First-principles data

Within rSCAN, Hg₇Ag₂ (P3̄1m) (in the Au₇Ag₂ lattice) is found to have a N(E) within ~0.2 eV of EF of 0.291 states/eV per atom.

Within SevenNet-l3i5 (machine-learned potential), MgLuNi₂P₂ (P3̄m1) is found to have a bulk modulus of 104 GPa.

NiWO₄ (P2/c) ((010)-plane biaxial strain: +2%, cell clamped out of plane) was studied in LAK, where its magnetic moment equals 0.33 μB/atom.

NbPt₈ (I4/mmm) was studied in r2SCAN, where its N(E) within ~0.2 eV of EF equals 0.850 states/eV per atom.

Rb₄KNaBi₂ (P6̄m2) was studied in B1WC, where its calculated Eg equals 0.46 eV.

MgRuIrSn (F4̄3m) was studied in MACE-MPA-0 (machine-learned potential), where its E_f equals -0.29 eV/atom.

Pb₃Si₃N₈ (P6̄) (biaxially strained by -0.8% in the (0001) plane) was studied in HSE06, where its strain component in the direction normal to (0001) equals 0.191 %.

Within PBEsol, Cu2MnSbS4 (Fmm2) (spins 120° spiral) is found to have a N(E) within ~0.4 eV of EF of 0.426 states/eV per atom and a maximum local spin moment of 3.589 μB.

Bi₂RuAlO₆ (R3̄m) was studied in rSCAN, where its magnetic moment equals 0.10 μB/atom.

Within r2SCAN, TiFeNiAl (F4̄3m) is found to have a calculated Eg of 0.00 eV.

Zn₂GaAl (C2/m) (biaxially strained by -2.4% in the (001) plane) was studied in PET-MAD-S 1.6 (machine-learned potential), where its elastic strain energy equals 6.165 meV/atom and its average in-plane stress (tensile positive) equals -2.536 GPa.

Ca2MgAg4Cd3 (P-4m2) was studied in PET-MAD-S 1.6 (machine-learned potential), where its lowest zone-center optical phonon frequency (negative if imaginary) equals 43.11 1/cm.